{"formula": "MoSi2", "sg": "I4/mmm", "case": "B migration by the interstitial mechanism, at the highest saddle for diffusion in three dimensions, B next to 4 Si and 2 Mo, host Si displaced off the lattice sites", "xc": "r²SCAN", "vibrational energy ħω of B in the fixed host (lower of two modes across the path) [meV]": 53, "vibrational energy ħω of B in the fixed host (higher of two modes across the path) [meV]": 84}